1. Mg4Pd5Zn (No. 123): r²SCAN width of the photon-energy range with hyperbolic dispersion 0.00 eV, interband ε2 averaged over 800–2500 nm 23